r²SCAN gives La2MgTiO6 (space group P21/c) an energy above competing phases of 39 meV/atom and a cohesive energy of 6.66 eV/atom.
r2SCAN+rVV10 gives BBe₂F₂NaO₃ (space group Cc, no. 9) an energy above competing phases of 35 meV/atom.
r2SCAN+D4 gives AgBiSSe (space group Pmn2₁, no. 31) an energy above competing phases of 37 meV/atom.
r2SCAN+rVV10 gives AcBiPt₄ (space group F-43m, no. 216) an energy above competing phases of 116 meV/atom and a states at Fermi level of 0.33 per eV per atom.
r²SCAN predicts that Na₂O₂₀PSi₂Sr₂Ti₄V (space group C2, no. 5) has an energy above competing phases of 14 meV/atom and a cohesive energy of 6.15 eV/atom.
r2SCAN+rVV10 gives Cl₆Li₂Se (space group P1, no. 1) an energy above competing phases of 38 meV/atom.
r2SCAN+rVV10 predicts that INaSnTe (space group Pmm2, no. 25) has an energy above competing phases of 30 meV/atom.
r2SCAN+rVV10 predicts that Li₂Sn₂Te₃ (space group R-3m, no. 166) has an energy above competing phases of 43 meV/atom.
r2SCAN+D4 gives zircon-type LuO₄P (space group I4₁/amd, no. 141) an energy above competing phases of -189 meV/atom.
vdW-DF3-opt2 predicts that PdS₄Zr₂ (space group Cm, no. 8) has an energy above competing phases of 8 meV/atom.
r2SCAN+U predicts that Li2VO3 (space group C2/m) has an energy above competing phases of 25 meV/atom.